First-principles data

| Formula | Case | Method | Remark | Result |
|---|---|---|---|---|
| wurtzite-structure AlN with 41.7% of its cation sites occupied by Sc | (0001) film at +2% biaxial strain, one quasi-random Al28Sc20N48 cell, single domain | DFT (PBEsol) | not checked against measurements; functionals disagree widely | effective piezoelectric coefficient d33,f of a clamped film along the film normal 46.02 pm/V |
| reaction Al(N(CH3)2)2(CH3)* → Al(N(CH3)2)(CH3)* + N(CH3)2* on Al-terminated Al3Ti(110) | - | RPBE//rev-vdW-DF2 | - | ETS − EIS, with the adsorbed reactant as initial state 0.79 eV; transition-state energy referenced to the vapor-phase reactant -0.31 eV |